[r2SCAN] baddeleyite-type HfO2, Nb atom occupying a Hf lattice site paired with an O self-interstitial, energetically preferred configuration in each charge state (remark: not checked against measurements): charge-state -1 relaxation volume, Fermi level pinned to the valence band edge = -0.8 Å3, relaxation volume ΔV_rel of the -1 charge state, Fermi energy at the conduction band edge = -1.7 Å3, rate of change of the formation energy with equibiaxial tensile strain in (001), charge -1, Fermi level at the top of the valence band = 97 meV/%, ∂E_form/∂ε for [100] uniaxial loading with free lateral relaxation, tensile strain positive, charge -1, Fermi energy at the VBM = 43 meV/%
[DD-r2SCAN] beta-Ga2O3 in C2/m, Ti on Ga's site next to Zn on Ga's site, in its lowest form at each charge (remark: not checked against measurements): Ω_rel at q = 0 = 4.8 Å3, formation energy sensitivity to equibiaxial tensile strain in the (001) plane for the defect with charge 0, ∂E_form/∂ε = -84 meV/%, formation energy change per unit tensile strain under [100] uniaxial stress, defect charge 0 = -18 meV/%
[DD-r2SCAN] GaN, Ca atom occupying a Ga lattice site paired with F in an interstitial position, energetically preferred configuration in each charge state (remark: not checked against measurements): charge-state -1 relaxation volume, Fermi level pinned to the valence band edge = 17.8 Å3, relaxation volume ΔV_rel of the -1 charge state, Fermi energy at the conduction band edge = 11.8 Å3, rate of change of the formation energy with equibiaxial tensile strain in (001), charge -1, Fermi level at the top of the valence band = -362 meV/%, rate of change of the formation energy with uniaxial-stress tensile strain along [100], q = -1, Fermi energy at the valence band edge, lowest value over orientations = -137 meV/%, maximum strain derivative of the defect formation energy over orientations, uniaxial tension along [100], charge state -1, Fermi level at the VBM = -110 meV/%
[r2SCAN] HfSiO4 in I41/amd, P on Si's site next to P on Si's site, in its lowest form at each charge (remark: not checked against measurements): Ω_rel at q = 0 = 2.6 Å3, formation energy sensitivity to equibiaxial tensile strain in the (001) plane for the defect with charge 0, ∂E_form/∂ε = -15 meV/%, rate of change of the formation energy with uniaxial-stress tensile strain along [100], q = 0, lowest value over orientations = -10 meV/%, strain derivative of the defect formation energy for uniaxial stress along [100] (tensile strain positive), charge state 0, maximum over defect orientations = -4 meV/%